HSE06 on r2SCAN+rVV10 geometries gives 6-layer WS2 in the AbA CaC AbA BcB AbA BcB stacking sequence (sites lettered from the bottom, anions in capitals) (remark: not checked against measurements) a computed band gap of 1.64 eV.
HSE06 on r2SCAN geometries predicts that an O atom (bonded to 4 Zn at 1.93 to 1.99 Å) in a-InGaZnO (In:Ga:Zn = 1:1:4) (defect-free, quenched sample 6) (remark: such values missed their lab check; a learned potential made the glass) has a ¹⁷O quadrupole coupling constant (C_Q) of 1.18 MHz.
RPBE-D3//r2SCAN+rVV10 predicts that HfCp(NMe2)3 adsorbed on hydroxylated wurtzite ZnO(0001), with 5.6 bridging OH per nm² (coverage 0.92 per nm², intact) (remark: not checked against measurements; partly dissociated, with a bond stretched by over 18%; the slab has an unscreened polarization field; a bond of the surface opens) has an energy of adsorption, negative when adsorption is favorable of -2.59 eV.
DD-r2SCAN gives the Be-Si pair (Be_Ga–Si_In) in CuAu-type As2GaIn (an ordered alloy, in its lowest form at each charge) (remark: not checked against measurements) a lowest principal value of the force dipole tensor at defect charge q = 0 (positive when it dilates the crystal) of -12.4 eV, a P_2 (q = 0), elastic dipole tensor eigenvalue with P_1 ≤ P_2 ≤ P_3 (positive for expansion) of -11.0 eV and an elastic dipole tensor, max. principal value (q = 0, > 0 for expansion) of -10.9 eV.
r2SCAN meta-GGA predicts that the N-vacancy pair (N_O–V_Sc) in bixbyite scandium oxide (charge +4, C1 symmetry) has an interatomic distance d_N–O from the defect N, averaged over 2 adjacent O atoms of 1.238 angstrom and a total spin moment m_spin of 0 μB.
HSE06 on r2SCAN geometries predicts that an In atom (bonded to 5 O at 2.08 to 2.24 Å) in a-InZnO (In:Zn = 1:5) (defect-free, quenched sample 5) (remark: such values missed their lab check, which had only other elements; a learned potential made the glass) has a C_Q(¹¹⁵In) of -192 MHz.
r2SCAN meta-GGA gives the Al-S pair (Al on Mo's site and S on Mo's site) in Mo (Im-3m) (108-site supercell, 4.62 Å apart, on lattice sites 4.46 Å apart, sharing 2 host neighbours) a d_min(S-Mo) of 2.59 angstrom and a displacement of S from the ideal lattice site of 0.16 angstrom.
Measurements on GaP (zincblende, F-43m) find a defect level above the valence band of 0.265 eV (for Ge, shallow acceptor, P site). DD-r2SCAN gives Ge substituting for P (Ge_P) in GaP (gallium phosphide) (net spin 1 μB at charge 0 and 0 μB at charge -1) an ε(−/0) − E_v of 0.32 eV and an E_c − ε(−/0) of 2.04 eV.